DFT results

Calculations on an O vacancy (V_O) in α-alumina (charge -1, spin 1/2, about C1 symmetry, nucleus: O with 4 Al at 1.81 to 2.02 Å, 4.29 Å from the atom with the most spin) with PBEsol on HSE06 geometries (remark: this charge is never the stable one) yield a ¹⁷O A_iso of -81.3 MHz, an anisotropic ¹⁷O hyperfine coupling constant b (A∥ = a + 2b) of -6.42 MHz, a ¹⁷O quadrupolar coupling constant C_Q of 2.29 MHz and a N↑ − N↓ in the atom's Voronoi cell of 0.058 electrons.
With PBEsol on HSE06 geometries, we obtain for Ru on Hf's site in monoclinic HfO2 (P21/c) (charge 0, spin 1, about C1 symmetry, nucleus: O with 1 Ru at 1.92 Å and 2 Hf at 2.07 to 2.16 Å, 1.92 Å from the atom with the most spin) a ¹⁷O A_iso of -2.31 MHz, an anisotropic ¹⁷O hyperfine coupling constant b (A∥ = a + 2b) of -6.47 MHz, a ¹⁷O quadrupolar coupling constant C_Q of -3.97 MHz and a N↑ − N↓ in the atom's Voronoi cell of 0.125 electrons.
Calculations on Cu on Ga's site in β-Ga2O3 (C2/m) (charge 0, spin 1, on the Ga site with 6 O at a mean 2.00 Å, about Cs symmetry, nucleus: O with 3 Ga at 1.87 to 2.07 Å and 1 Cu at 2.05 Å, 2.05 Å from the atom with the most spin, mean of 2 alike) with HSE yield a ¹⁷O A_iso of -24.2 MHz, an anisotropic ¹⁷O hyperfine coupling constant b (A∥ = a + 2b) of -11.0 MHz, a ¹⁷O quadrupolar coupling constant C_Q of -2.37 MHz, an EFG asymmetry parameter η of 0.56, a N↑ − N↓ in the atom's Voronoi cell of 0.121 electrons and a l = 0 projected spin population in the atom's PAW sphere of 0.006 electrons.
With r2SCAN on HSE06 geometries, we obtain for C on O's site next to P on Si's site in alpha-quartz SiO2 (P3221) (charge 0, spin 1/2, about C1 symmetry, nucleus: O with 1 P at 1.57 Å and 1 Si at 1.64 Å, 2.65 Å from the atom with the most spin) (remark: in a test radical the isotropic part was over 25% off the all-electron value) a ¹⁷O A_iso of -29.6 MHz and an anisotropic ¹⁷O hyperfine coupling constant b (A∥ = a + 2b) of -6.84 MHz.
Calculations on the complex formed by a Si dopant on a Ga site and a Ga vacancy (Si_Ga–V_Ga) in IGZO (P2/m, No. 10) (Ga and Zn ordered in rows, charge -1, spin 1/2, about C1 symmetry, nucleus: O with 3 In at 2.09 to 2.11 Å, 3.17 Å from the atom with the most spin) with r2SCAN on HSE06 geometries (remark: this charge is never the stable one; in a test radical the isotropic part was over 25% off the all-electron value) yield a ¹⁷O A_iso of -8.54 MHz and an anisotropic ¹⁷O hyperfine coupling constant b (A∥ = a + 2b) of -7.63 MHz.
Calculations on an As dopant on an O site (As_O) in zinc oxide (charge 0, spin 1/2, about Cs symmetry, nucleus: O with 4 Zn at 1.96 to 1.98 Å, 3.3 Å from the atom with the most spin, mean of 2 alike) with DD-PBE0 on HSE06 geometries yield a ¹⁷O A_iso of -10.8 MHz, an anisotropic ¹⁷O hyperfine coupling constant b (A∥ = a + 2b) of -4.39 MHz, a ¹⁷O quadrupolar coupling constant C_Q of -0.96 MHz and a N↑ − N↓ in the atom's Voronoi cell of 0.026 electrons.
Calculations on a Si vacancy (V_Si) in hafnon (hafnium silicate) (charge -1, spin 1/2, about C1 symmetry, nucleus: O with 1 O at 1.31 Å, part of the defect and with the most spin) with r2SCAN on HSE06 geometries (remark: in a test radical the isotropic part was over 25% off the all-electron value) yield a ¹⁷O A_iso of -98.2 MHz and an anisotropic ¹⁷O hyperfine coupling constant b (A∥ = a + 2b) of -114 MHz.
With r2SCAN on HSE06 geometries, we obtain for an Al dopant on a Ti site (Al_Ti) in rutile titanium dioxide (P4₂/mnm, No. 136) (charge +1, spin 1, about Cs symmetry, nucleus: O with 3 Ti at 1.92 to 2.04 Å, 2.75 Å from the atom with the most spin, mean of 2 alike) (remark: in a test radical the isotropic part was over 25% off the all-electron value) a ¹⁷O A_iso of -6.69 MHz and an anisotropic ¹⁷O hyperfine coupling constant b (A∥ = a + 2b) of 2.84 MHz.
With PBEsol on HSE06 geometries, we obtain for a Fe dopant on a Hf site (Fe_Hf) in HZO (Pc, No. 7) (polar orthorhombic phase, Hf and Zr in alternate (001) planes, charge -1, spin 5/2, about C1 symmetry, nucleus: O with 2 Zr at 2.10 to 2.23 Å, 1 Fe at 2.17 Å and 1 Hf at 2.24 Å, 2.17 Å from the atom with the most spin) a ¹⁷O A_iso of -8.68 MHz, an anisotropic ¹⁷O hyperfine coupling constant b (A∥ = a + 2b) of -2.97 MHz, a ¹⁷O quadrupolar coupling constant C_Q of -1.68 MHz and a N↑ − N↓ in the atom's Voronoi cell of 0.109 electrons.
Calculations on N on O's site in monoclinic ZrO2 (P21/c) (charge +2, spin 1/2, on the O site with 3 Zr at a mean 2.09 Å, about C1 symmetry, nucleus: O with 4 Zr at 2.14 to 2.29 Å, 2.62 Å from the atom with the most spin) with HSE yield a ¹⁷O A_iso of -3.21 MHz, an anisotropic ¹⁷O hyperfine coupling constant b (A∥ = a + 2b) of -2.07 MHz, a ¹⁷O quadrupolar coupling constant C_Q of -0.90 MHz, an EFG asymmetry parameter η of 0.30, a N↑ − N↓ in the atom's Voronoi cell of 0.011 electrons and a N_p↑ − N_p↓ in the atom's PAW sphere of 0.009 electrons.